The (1 0 0) surface of orthorhombic LaFeSi2 (space group Cmcm) (10.3 Å film) was studied in BEEF-vdW, where its work function equals 3.91 eV.

Within HSE06, the (1 0 1) surface of tetragonal Mg4Pd5Au (space group P4/mmm) (12.6 Å film) is found to have a work function of 3.79 eV.

Within r2SCAN, a (101)-oriented slab of Mg5PdAg4 (about 13 Å thick ({510} on the underlying cubic axes)) is found to have a work function of 3.70 eV.

The (0 0 1) surface of orthorhombic CaNiGa2 (space group Cmcm) (6.9 Å film) was studied in HSE06, where its work function equals 3.88 eV.

Within HSE12s, the (1 1 0) surface of tetragonal Sc5ZrIn4 (space group P4/mmm) (7.0 Å film) is found to have a work function of 3.88 eV.

Within r2SCAN, a (101)-oriented slab of VMo4Si3 (about 11 Å thick (on the ordered crystal's own axes)) is found to have a work function of 4.34 eV.

Within HSE06, a W-on-vanadium substitution in a sheet of PtV2S6 (1 in 6) (remark: doubtful) is found to have a work function of 5.37 eV.

The (1 1 0) surface of tetragonal Ba3MgAg2 (space group P4/mmm) (8.6 Å film) was studied in r2SCAN, where its work function equals 2.42 eV.

Within PBEsol, the (10-10) surface of hexagonal RhAl2 (space group P-62m) (6.1 Å film) is found to have a work function of 4.64 eV.

Within N12, the (1 0 1) surface of tetragonal ordered Ti2Ge0.5Si0.5 (space group P4/mcc) (5.8 Å film) is found to have a work function of 3.36 eV.

Within r2SCAN, the (1 1 0) surface of tetragonal Mg4ZrAg5 (space group P4/mmm) (4.5 Å film) is found to have a work function of 3.71 eV.

The (1 0 1) surface of tetragonal Zr4Ag (space group I4/m) (3.6 Å film) was studied in BEEF-vdW, where its work function equals 3.53 eV.

The (010) surface of Au3Ag4 (space group Immm) (10.2 Å film) was studied in HSE06, where its work function equals 4.41 eV.

The (10-10) surface of rhombohedral KYTe2 (space group R-3m) (12.8 Å film) was studied in LDA, where its work function equals 4.28 eV.

Within r2SCAN, the (100) surface of PtNi2 (space group C2/m) (11.6 Å film) is found to have a work function of 4.58 eV.

Within LDA, the (110) surface of Mg4RhNi (space group P4/mmm) (11.0 Å film) is found to have a work function of 4.19 eV.